Pb₃SnSe₃Te in Amm2, #38 by HSE06 => strong optical absorption onset E_onset at 10 μm⁻¹ 1.425 eV, reflectance R at λ = 589 nm 55.00 %, RI at 589 nm 5.881, imaginary part of the refractive index at 589 nm 2.220, RI at 193 nm 0.852, imaginary part of the refractive index at 193 nm 1.421